OH-terminated α-cristobalite SiO2(101) bearing 4.9 single Si–OH groups per square nanometer, O atom (in C10H12HfLaO3; bonded to H and Hf; accepting an H bond from O) of the adsorbed product of the step Hf-O-H* + LaCp3 → Hf-O-La(C5H5)2* + CpH (earlier: HfCl4 binds at O-H and loses Cl as HCl, then H2O replaces the grafted group's Cl with OH, releasing HCl (three times)), adsorption density 0.61 nm⁻² / r2SCAN on r2SCAN+rVV10 geometries (remark: the product may have lower forms) / ground-state partial charge on O from Bader analysis -1.31 e / Bader charge of O with the core hole (hole charge included) -0.93 e / adsorbate's uptake of Bader electrons in response to core ionisation (overstates the charge transfer) 0.15